the gas-phase dissociative electron attachment e⁻ + GeCl3(OMe) → GeCl2(OMe) + Cl⁻ was studied in B2GP-PLYP-D3(BJ)//ωB97X-D3(BJ) (remark: not checked against measurements), where its thermodynamic threshold energy at 0 K equals 0.36 eV. Within optB88-vdW//rev-vdW-DF2, the reaction TiSi2(s) + SiH3N(CH3)2(g) → 2 SiC(s) + TiN(s) + Si(s) + 9/2 H2(g) (remark: not checked against measurements) is found to have a reaction energy without zero-point or thermal corrections of -2.63 eV, a Gibbs free energy of reaction at 200 °C and 1 bar partial pressure of each gas of -4.92 eV, a Gibbs free energy of reaction at 300 °C and 1 bar partial pressure of each gas of -5.25 eV and a Gibbs free energy of reaction at 400 °C and 1 bar partial pressure of each gas of -5.58 eV. Within DD-PBE0, interstitial H in a-InGaZnO4 at a reduced density of 5.53 g/cm³ (structure 5, 168 atoms per cell) (remark: a learned potential made the glass; not checked against measurements) is found to have a level depth EC − ε(+1/-1) with each charge at its own most stable site (charge -1 limited to the hydride form) of -0.22 eV and a +1/-1 transition level depth below the conduction band edge, from the global-minimum site of each charge state of 0.03 eV. The Mg-H pair (Mg_Si–H_i) in quartz (SiO2) (P3_221) (net spin moment: 1 μB for charge -2, 0 μB for charge -3) was studied in HISS (remark: one charge is never the lowest (negative U); the pair isn't bound at some charges; an unsure charge correction; such values missed their lab check), where its reorganization energy in charge state -2, from the optimized geometry of charge state -3 equals 3.47 eV and its reorganization energy in charge state -3, from the optimized geometry of charge state -2 equals 3.29 eV. Within r2SCAN+rVV10//rev-vdW-DF2, SiN(CH3)2 adsorbed on Mo(111) (remark: the same calculation in rev-vdW-DF2 missed its lab check) is found to have a formation energy (gas-phase reference states: CH4, NH3, SiH4, H2) of -0.97 eV. Within transition-state theory on r2SCAN+rVV10, the reaction O-H* + Ru(EtCp)2 → O-Ru(EtCp)* + EtCpH (Ru(EtCp)2 = bis(ethylcyclopentadienyl)ruthenium) at a full inhibitor layer of acetylacetone (enol) (bound by Hacac + OH* → C5H7O2* + H2O; 3.0 per nm²), less one molecule per cell, on hydroxylated m-ZrO2(-111) with 4.5 bridging OH/nm² (1.33 nm² supercell, gas pressure 10 Pa) (remark: not checked against measurements; no saddle was found; the products lie above the transition state; the reference layer relaxed to a lower form; with estimated vibrations) is found to have a log10 of the reaction probability at 250 °C of -17.7. C54 TiGe2 (Fddd) ((001) top surface, current along [110], single crystal with fully diffuse surfaces, with a the shortest axis and c the longest) was studied in r2SCAN + a Boltzmann size-effect model (remark: not checked against measurements; its bulk resistivity comes from a calculation that missed its lab check), where its ρ(295 K) of a square wire, w = h = 5 nm equals 38.6 μΩ·cm, its ρ(295 K) of a square wire, w = h = 10 nm equals 26.4 μΩ·cm and its ρ(295 K) of a square wire, w = h = 20 nm equals 20.2 μΩ·cm. the reaction CHOH* → HCO* + H* on Si-terminated PtSi(011) (axes b < a < c) was studied in rev-vdW-DF2 (remark: not checked against measurements), where its ΔrE for separately adsorbed species equals -0.72 eV. Within RPBE//rev-vdW-DF2, MoO2Cl2 adsorbed on Si-terminated tetragonal MoSi2(112) precovered with 7.3 H per nm² (1.24 nm² cell) (remark: the same calculation in rev-vdW-DF2 missed its lab check on clean surfaces; the surface itself rearranges; the layer rearranges into a higher form than its reference, and a lower one may exist; an adsorbed state may be short-lived; it may split as it lands) is found to have an adsorption energy ΔE_ads (exothermic negative) of -0.81 eV and a shift in adsorption energy vs. the clean surface (positive if weaker) of 0.59 eV. Within r2SCAN, interstitial hydrogen in amorphous indium gallium zinc oxide (In:Ga:Zn = 4:2:3) (charge +1 (hydroxyl), O–In bond lengths 2.08 and 2.20 Å, H to next O 1.96 Å) (remark: a learned potential made the glass; this method's wavenumbers just missed their lab check) is found to have a harmonic O–H stretch wavenumber of 3588 1/cm, a d(O–H) of 0.971 Å and a Bader charge of H of 0.57 e. the gas-phase electron-impact dissociative ionization Rh(NH3) + e⁻ → NH3⁺ + Rh + 2e⁻ was studied in ωB97M-V//ωB97X-D3(BJ) (remark: not checked against measurements; a ground state's spin is unsure; an atom's spin-orbit lowering may be too small), where its thermodynamic threshold energy at 0 K equals 11.16 eV. The reaction Ru(dmbd)(CO)3 → Ru(CO)3* + dmbd* (Ru(dmbd)(CO)3 = tricarbonyl(2,3-dimethylbutadiene)ruthenium) at a full inhibitor layer of trimethoxy(propyl)silane (bound by Si(nPr)(OMe)3 → SiC5H13O2* + CH3O*; 1.7 per nm²), less one molecule per cell, on bare (100) face of TiN (1.78 nm² supercell, gas pressure 10 Pa) was studied in transition-state theory on optB88-vdW//r2SCAN+rVV10 (remark: not checked against measurements; an unconfirmed saddle; with estimated vibrations), where its kB T² d ln k/dT for the reaction from the adsorbed state at 250 °C equals 1.11 eV, its lg(k/s⁻¹) for the reaction starting from the adsorbed state, 250 °C equals 2.4 and its log10 of the reaction probability at 250 °C equals -2.7. An ordered alloy with Ga on 1 of 16 C sites in C (Fd-3m) (neutral C15Ga cell of symmetry F-43m) was studied in PBEsol, where its mean lattice parameter ⟨a⟩ (host-cell basis) equals 3.702 Å. Within r2SCAN with HSE06 band edges, a Gd dopant on a Si site in zinc-blende SiC (remark: a further charge may be stable; this method missed its lab check) is found to have a most positive stable charge of 0.00 e and a minimum stable charge state of -1 e. Within r2SCAN+rVV10, HI on mono-Cl-terminated Si(100)-(2×1), both dimer atoms carrying one Cl each (non-dissociative adsorption, θ = 0.85 nm⁻²) is found to have a distortion energy of the surface on adsorption of 0.00 eV, an energy cost of distorting the adsorbate from its free geometry to its adsorbed geometry of 0.00 eV, an interaction energy between the distorted adsorbate and distorted surface of -0.18 eV, a nonlocal correlation contribution to the adsorption energy (dispersion) of -0.11 eV, a change in zero-point energy upon adsorption of 0.02 eV and a largest harmonic wavenumber of the adsorbed species of 2309 1/cm. Within r2SCAN with HSE06 band edges, a Mo dopant on a Si site in ordered Ge0.25Si0.75 (P-4m2) (ordered alloy, 1c site coordinated by 4 Si (mean distance 2.36 Å), elemental reservoirs) (remark: not checked against measurements) is found to have a defect formation energy E^f for a mid-gap Fermi level of 2.75 eV and a most stable charge state with the Fermi level at midgap of 0.00 e.